First-principles data

According to DFT-PBEsol, NiAs-type MgSe in P63/mmc has an energy relative to the rock-salt phase of 8.83 meV per atom.